Calculations on CrFe3Ca4O10 [P2_1/c, No. 14] with r2SCAN+U yield a density of states effective mass for electrons of 8.9 m0, an effective density of states for electrons at T = 300 K of 6.7e+20 cm^-3, a ΔE to next CB (same spin) of 0.02 eV, a valence-band hole effective mass of 3.7 m0, a DOS effective mass m*_DOS (holes) of 3.8 m0 and a valence band effective density of states Nv at 300 K of 1.9e+20 cm^-3. With r2SCAN+U, we obtain for ZnMn3O13P3 [P2_1/m, No. 11] a density of states effective mass for electrons of 2.6 m0, an effective density of states for electrons at T = 300 K of 1e+20 cm^-3, a ΔE to next CB (same spin) of 0.13 eV, an energy offset to the CBM of the other spin channel of 0.37 eV, a valence-band hole effective mass of 2.8 m0 and a DOS effective mass m*_DOS (holes) of 3.4 m0. Calculations on SnHfO4 [I-4m2, No. 119] with r2SCAN meta-GGA yield a density of states effective mass for electrons of 0.44 m0, an effective density of states for electrons at T = 300 K of 7.4e+18 cm^-3, an energy difference between the first and second conduction bands of 1.70 eV, a valence-band hole effective mass of 3.7 m0, a DOS effective mass m*_DOS (holes) of 4.5 m0 and a valence band effective density of states Nv at 300 K of 2.4e+20 cm^-3. With r2SCAN meta-GGA, we obtain for Na2CaZrSi2O7F2 [P21/c] a density of states effective mass for electrons of 3.6 m0, an effective density of states for electrons at T = 300 K of 1.7e+20 cm^-3, an energy difference between the first and second conduction bands of 0.00 eV, a valence-band hole effective mass of 13 m0, a DOS effective mass m*_DOS (holes) of 15 m0 and a valence band effective density of states Nv at 300 K of 1.5e+21 cm^-3. With r2SCAN meta-GGA, we obtain for Rb3Mn2H9 [R-3c] a density of states effective mass for electrons of 7.9 m0, an effective density of states for electrons at T = 300 K of 5.6e+20 cm^-3, a ΔE to next CB (same spin) of 0.00 eV, a valence-band hole effective mass of 11 m0, a DOS effective mass m*_DOS (holes) of 13 m0 and a valence band effective density of states Nv at 300 K of 1.2e+21 cm^-3. Calculations on TlBeGaBr4 [P21/m] with r2SCAN+rVV10 yield a density of states effective mass for electrons of 0.90 m0, an effective density of states for electrons at T = 300 K of 2.1e+19 cm^-3, an energy difference between the first and second conduction bands of 0.14 eV, a valence-band hole effective mass of 1.3 m0, a DOS effective mass m*_DOS (holes) of 1.7 m0 and a valence band effective density of states Nv at 300 K of 5.7e+19 cm^-3. With r2SCAN meta-GGA, we obtain for CaPb(BO3)2 [R-3] a density of states effective mass for electrons of 1.2 m0, an effective density of states for electrons at T = 300 K of 3.2e+19 cm^-3, an energy difference between the first and second conduction bands of 4.74 eV, a valence-band hole effective mass of 2.8 m0, a DOS effective mass m*_DOS (holes) of 8.6 m0 and a valence band effective density of states Nv at 300 K of 6.3e+20 cm^-3. With r2SCAN+U, we obtain for ULi2Cs3Br9 [P-3m1, No. 164] a density of states effective mass for electrons of 6.1 m0, an effective density of states for electrons at T = 300 K of 3.8e+20 cm^-3, a ΔE to next CB (same spin) of 0.00 eV, an energy offset to the CBM of the other spin channel of 1.02 eV, a valence-band hole effective mass of 4.9 m0 and a DOS effective mass m*_DOS (holes) of 2.1 m0. Calculations on PaCr2TlO8 [C2/m, No. 12] with r2SCAN meta-GGA yield a density of states effective mass for electrons of 2.8 m0, an effective density of states for electrons at T = 300 K of 1.2e+20 cm^-3, a ΔE to next CB (same spin) of 0.03 eV, an energy offset to the CBM of the other spin channel of 0.60 eV, a valence-band hole effective mass of 3.0 m0 and a DOS effective mass m*_DOS (holes) of 4.0 m0. With r2SCAN+rVV10, we obtain for PdCs2H2 [I4/mmm, No. 139] a density of states effective mass for electrons of 1.0 m0, an effective density of states for electrons at T = 300 K of 2.6e+19 cm^-3, an energy difference between the first and second conduction bands of 1.26 eV, a valence-band hole effective mass of 2.0 m0, a DOS effective mass m*_DOS (holes) of 11 m0 and a valence band effective density of states Nv at 300 K of 9.1e+20 cm^-3. Calculations on AcGeF7 [P2_1/m, No. 11] with r2SCAN meta-GGA yield a density of states effective mass for electrons of 0.61 m0, an effective density of states for electrons at T = 300 K of 1.2e+19 cm^-3, an energy difference between the first and second conduction bands of 0.80 eV, a valence-band hole effective mass of 4.3 m0, a DOS effective mass m*_DOS (holes) of 13 m0 and a valence band effective density of states Nv at 300 K of 1.1e+21 cm^-3. With r2SCAN+U, we obtain for KPb2UCl8 [P2/m] a density of states effective mass for electrons of 1.1 m0, an effective density of states for electrons at T = 300 K of 3e+19 cm^-3, a ΔE to next CB (same spin) of 0.43 eV, an energy offset to the CBM of the other spin channel of 0.02 eV, a DOS effective mass m*_DOS (holes) of 20 m0 and a valence band effective density of states Nv at 300 K of 2.2e+21 cm^-3.